First-principles data

F4HLi5 [R-3m] / DFT-r2SCAN / hull distance 7 meV per atom / E_coh 4.00 eV per atom / mass per unit volume 2.32 g/cm^3
K2O4Te [Fddd] / DFT-r2SCAN / mean Bader charge on potassium atoms 0.88 e / mean Bader charge on tellurium atoms 3.12 e / mean Bader charge on oxygen atoms -1.22 e